Computed values

Compound, Symmetry, System, Functional, Result
Ba2O6SnTi, P4/mmm, -1.5% (001) biaxial strain, GGA-PBE, volume per atom 14 Å³/atom
AlB4Sb5, Imm2, -, PET-OMAD-S (machine-learned potential), E_f 0.3 eV per atom